{"compound": "wurtzite GaN", "space_group": "P63mc, hexagonal", "system": "(Al_Ga + Ca_Ga) complex, charge 0, spin 1/2, about C1 symmetry, nucleus: Ga with 4 N at 1.92 to 1.98 Å, 1.98 Å from the atom with the most spin", "method": "HSE", "remark": "the isotropic part lacks core polarization", "⁶⁹Ga isotropic hyperfine coupling [MHz]": -83.3, "anisotropic part (A∥ − a_iso)/2 of the ⁶⁹Ga hyperfine interaction [MHz]": -2.02}